Calculated properties

According to DSH, HfSnO4 in I41/amd has a computed band gap of 5.27 eV.
At the HSE06 level, the (11-20) surface of Nb3TiC2Ge2 in P3m1 (7.9 Å film) shows a computed band gap of 0.00 eV.
According to HISS, a nanosheet of BSe in Fmm2 (3 layers thick) has a computed band gap of 3.55 eV.
According to HISS, Hf2N2Se in Immm has a computed band gap of 3.48 eV.
At the HSE06 level, the (100) surface of Sr2In3Bi2 in C2/m (5.6 Å film) shows a computed band gap of 0.00 eV.
At the BEEF-vdW level, Ti2Ni3 in Cmcm shows a computed band gap of 0.00 eV.
According to HSE06@PBE, GeSiO4 in P21/c has a computed band gap of 5.10 eV.
According to r2SCAN, the (010) surface of HfZr3NbN5 in Imm2 (6.8 Å film) has a computed band gap of 0.00 eV.
At the HSE06 level, SrMg2PtGe in I4mm shows a computed band gap of 0.00 eV.
According to HISS, a thin (100)-oriented layer of ZrNb2C2 (roughly 10 angstroms thick, using the ordered phase's crystallographic axes, outermost carbon atoms replaced by germanium) has a computed band gap of 0.00 eV.
According to HSEsol, the (100) surface of Ti2Ag in I4/mmm (t_film = 5.8 Å) has a computed band gap of 0.00 eV.
At the r2SCAN level, a thin (100)-oriented layer of BaFeSi3 (roughly 8 angstroms thick, using the ordered phase's crystallographic axes, outermost iron atoms replaced by copper) shows a computed band gap of 0.00 eV.